Simulation summary

| compound | symmetry | system | method | remark | result |
|---|---|---|---|---|---|
| W3Si4 | I4/mmm | +3.38% shear strain between [110] and [001] | r2SCAN | - | nearest-neighbor distance averaged over all atoms 2.549 Å; smallest first-neighbour distance of silicon 2.533 Å; longest Si–neighbour distance in the first coordination sphere 3.183 Å |
| ScNbGe | P4/nmm | - | PBEsol | - | cell volume per atom 18.5 Å^3/atom |
| Zr4CN3 | Pmmm | - | TM | - | cell volume per atom 12.2 Å^3/atom |
| AgInC4N4 | P-43m | at 3 GPa | r2SCAN | - | wavenumber of the lowest-lying optical phonon at the Brillouin zone centre (negative if imaginary) -77.73 cm^-1; direction-averaged optical dielectric constant 2.309; static refractive index n(0) averaged over directions 1.520; Δn (ne − no) 0.000 |
| In2Te | R-3m | at a pressure of 8 GPa | HISS+SOC | - | cell volume per atom 25.8 Å^3/atom |
| PbReF6 | R-3 | - | HSE06 | - | theoretical band-gap energy 3.92 eV |
| YSH | P6_3/mmc | (11-20) biaxial strain, ε = +2% | LDA | without LO-TO splitting | highest-frequency Γ mode without LO–TO splitting 1261 cm^-1 |
| Sc2HfIr2 | P-3m1 | - | HSE06 | - | N(E) within ~0.2 eV of EF 0.500 states/eV per atom |
| SrCO3 | R3m | +1% uniaxial strain along [1-100] | PBEsol+D3(BJ) | - | strain energy per atom 0.511 meV/atom; applied uniaxial stress (σ > 0 for tension) 1.349 GPa |
| IrPt4Al5 | P4/m | - | HSE06 | doubtful | N(E) within ~0.2 eV of EF 0.247 states/eV per atom |
| ilmenite-type ZnGeO3 | R-3 | - | LDA | - | E_f -1.92 eV per atom |
| Hf2Ti3Mn | R-3m | - | r2SCAN | - | cell volume per atom 17.4 Å^3/atom |
| Sr2Bi2S7 | Imma | - | r2SCAN | without LO-TO splitting | highest-frequency Γ mode without LO–TO splitting 292 cm^-1 |
| SnPbSeTe | P4/nmm | - | rVV10 | - | maximum zone-centre phonon frequency ω_max of the modelled cell 113.7 cm^-1 |
| Nb2CN | Pmma | - | HSE06 | - | N(E) within ~0.2 eV of EF 0.366 states/eV per atom |
| AgPt2Cu | Pmmm | - | HSE06 | - | cell volume per atom 15.0 Å^3/atom |
| Ta4W3 | P6/mmm | - | MS1 | - | theoretical band-gap energy 0.00 eV |
| Ge2N2O | I4/mmm | - | PBEsol | - | N(E) within ~0.2 eV of EF 0.141 states/eV per atom |
| CuNCO | Cmcm | - | vdW-DF2 | doubtful: it relaxed to a cell whose proportions differ from the given one's by over 8% | E_f 0.15 eV per atom |
| Na2SnGeCl6 | R3 | uniaxial strain ∥ [1-100]: -1% | LDA | - | theoretical minimum direct energy gap 2.605 eV |
| Ba3As2 | P-3m1 | - | rev-vdW-DF2 | - | theoretical band-gap energy 0.30 eV |
| YGaAlAs3 | C2221 | - | r2SCAN | - | cell volume per atom 26.2 Å^3/atom |
| Ag2Zn | I4/mmm | -1.2% biaxial strain in the (100) plane | HSE06 | without LO-TO splitting | highest-frequency Γ mode without LO–TO splitting 161 cm^-1 |
| Be2Zn3S4Te | R3m | - | r2SCAN | doubtful | c-axis lattice thermal conductivity at room temperature 12.88 W/(m·K) |
| ZnBiCl | Cmcm | - | LDA | - | compression modulus 36 GPa |
| Ba2PbSnSe3S | Pm | - | optB88-vdW | without LO-TO splitting | highest-frequency Γ mode without LO–TO splitting 184 cm^-1 |
| Mg2CdSe2Te | Cmc2_1 | - | r2SCAN | - | cell volume per atom 29.2 Å^3/atom |
| BeHgCd2S4 | R3m | - | HSE06 | - | Debye temperature (elastic) 213.7 K |
| NbRuRhPt | Pmmm | on the lattice of MoRuRhPt | r2SCAN+SOC | - | N(E) within ~0.2 eV of EF 0.462 states/eV per atom; mean magnitude of the group velocity on the Fermi surface 5.647 10⁵ m/s |
| CaAgGaTe3 | Cm | - | LDA | doubtful: the gap is so narrow that the bands may be inverted | effective mass of electrons 0.11 m0 |
| SrMnSn | P4/nmm | - | rVV10 | - | E_f -0.25 eV per atom |
| TaMo3Ni2 | Fmm2 | - | PBEsol | - | wavenumber of the lowest-lying optical phonon at the Brillouin zone centre (negative if imaginary) 109.1 cm^-1 |